Pt5NiAl9 in P3m1, trigonal; vdW-DF3-opt2; density of states within about 0.4 eV of the Fermi energy: 0.207 states/eV per atom